According to r2SCAN, carbon atom occupying an interstitial hole at the (111) twin grain boundary in MnP-type NiSi (one impurity atom per 1.14 nm²) (remark: not checked against measurements; the cut leaves faces that lie above the crystal's plain ones) has a Rice-Wang change in the work of separation per solute atom (negative if embrittling) (solute left where the cleavage finds it) of 0.71 eV, a change in the work of separation per area (solute left where the cleavage finds it) of 0.10 J/m² and a free-surface segregation energy from an interstitial site in bulk NiSi (negative if bound) (solute left where the cleavage finds it) of -0.98 eV.
According to RPBE, Rh (fcc) sigma-3 (111)[1-10] symmetric tilt grain boundary containing Ru (one impurity atom per 0.75 nm²) (remark: only its sign in r2SCAN was checked against measurements) has a Rice-Wang change in the work of separation per solute atom (negative if embrittling) (solute at its most stable site on either fracture surface) of -0.07 eV.